Calculated properties

Ti3Ir3GeSi2 [P-6], +2% biaxial strain in the (0001) plane, other dimensions held
functional: PET-OMAD-S (machine-learned potential)
E_strain: 17.19 meV per atom
half-trace of the in-plane stress tensor (compression negative): 9.012 GPa

nitratine (nitrate of soda), +2.4% biaxial strain in the (0001) plane
functional: PBE+D3
E_strain: 2.728 meV per atom
half-trace of the in-plane stress tensor (compression negative): 1.404 GPa

Zr2TiN3 [P2_1/m], +1% biaxial strain in the (010) plane
functional: SevenNet-0 (machine-learned potential)
E_strain: 2.728 meV per atom
half-trace of the in-plane stress tensor (compression negative): 3.760 GPa

Mg3ZnO4 [R-3m], -0.75% biaxial strain in the (10-10) plane
functional: optB88-vdW
E_strain: 1.094 meV per atom
half-trace of the in-plane stress tensor (compression negative): -2.428 GPa

Sn2Pt2S7Se [Cm], +3% uniaxial strain along [100], other dimensions held
functional: SevenNet-l3i5+D3(BJ) (machine-learned potential)
E_strain: 2.006 meV per atom
tension-positive uniaxial stress: 0.987 GPa

DyY [P-6m2], +0.8% uniaxial strain along [0001]
functional: PET-OMat-S (machine-learned potential)
E_strain: 0.286 meV per atom
tension-positive uniaxial stress: 0.370 GPa

orthorhombic tridymite (silicon(IV) oxide) [C222_1], +0.75% biaxial strain in the (001) plane
functional: Vashishta (force field)
E_strain: 0.331 meV per atom
half-trace of the in-plane stress tensor (compression negative): 0.489 GPa

AgCu2Ga [P4/mmm], +3% biaxial strain in the (001) plane
functional: MACE-MPA-0 (machine-learned potential)
remark: doubtful: it relaxed to a cell whose proportions differ from the given one's by over 8%
E_strain: 4.088 meV per atom
half-trace of the in-plane stress tensor (compression negative): 1.639 GPa

Be4HfTi3Si4 [P2/m], +3% shear strain between [010] and [001]
functional: SevenNet-0 (machine-learned potential)
E_strain: 3.920 meV per atom
shearing stress: 3.124 GPa

clinopyroxene MgGeO3 [C2/c], +3.6% uniaxial strain along [001], other dimensions held
functional: rigid-ion Morse (force field)
E_strain: 7.530 meV per atom
tension-positive uniaxial stress: 5.464 GPa

CdHgSTe [Pmm2], -1% biaxial strain in the (001) plane
functional: r²SCAN
E_strain: 0.903 meV per atom
half-trace of the in-plane stress tensor (compression negative): -0.439 GPa

Ge7Si [C2/m], -0.5% biaxial strain in the (001) plane
functional: PBEsol
E_strain: 0.609 meV per atom
half-trace of the in-plane stress tensor (compression negative): -0.835 GPa

In5N2P2As [I-4m2], +2% biaxial strain in the (001) plane, other dimensions held
functional: PET-OMAD-S (machine-learned potential)
E_strain: 9.285 meV per atom
half-trace of the in-plane stress tensor (compression negative): 3.301 GPa

Sb4SeTe5 [R-3m], -1.5% biaxial strain in the (001) plane
functional: PBE+D3(BJ)
E_strain: 3.330 meV per atom
half-trace of the in-plane stress tensor (compression negative): -1.175 GPa

germanium disulphide, 2D sheet, -1.5% uniaxial strain in its plane, at right angles to a shortest lattice vector
functional: vdW-DF-cx
E_strain: 2.408 meV per atom
uniaxial stress (tension positive): -1.268 N/m

NaBaTiBiO6 [F-43m], +2% uniaxial strain along [001], other dimensions held
functional: PBEsol
E_strain: 4.270 meV per atom
tension-positive uniaxial stress: 5.250 GPa

trigonal tellurium [P3_121], -0.75% biaxial strain in the (10-10) plane
functional: PET-OMAD-S (machine-learned potential)
E_strain: 0.400 meV per atom
half-trace of the in-plane stress tensor (compression negative): -0.240 GPa

NbMoN2 [P6_3/mmc], +0.8% uniaxial strain along [0001]
functional: MACE-MPA-0 (machine-learned potential)
E_strain: 1.575 meV per atom
tension-positive uniaxial stress: 6.103 GPa

MgZn3O4 [Cm], +2.4% biaxial strain in the (100) plane
functional: rigid-ion Morse (force field)
E_strain: 5.741 meV per atom
half-trace of the in-plane stress tensor (compression negative): 2.731 GPa

Nb3VO8 [Cmmm], -3% uniaxial strain along [010], other dimensions held
functional: SevenNet-0 (machine-learned potential)
remark: not the ground state
E_strain: 11.59 meV per atom
tension-positive uniaxial stress: -10.83 GPa

wurtzite zinc telluride, -2% uniaxial strain along [0001]
functional: PET-OMat-S+D3(BJ) (machine-learned potential)
E_strain: 3.265 meV per atom
tension-positive uniaxial stress: -1.867 GPa

InGaAl2N4 [I-42m], +2.25% shear strain between [100] and [001]
functional: MACE-MPA-0 (machine-learned potential)
E_strain: 2.762 meV per atom
shearing stress: 3.259 GPa

Li2GaAlO4 [C2221], +2% biaxial strain in the (001) plane
functional: SevenNet-0+D3(BJ) (machine-learned potential)
E_strain: 3.512 meV per atom
half-trace of the in-plane stress tensor (compression negative): 2.621 GPa

LaGdO3 [P3m1], -1% biaxial strain in the (0001) plane
functional: MACE-MPA-0 (machine-learned potential)
E_strain: 2.349 meV per atom
half-trace of the in-plane stress tensor (compression negative): -2.461 GPa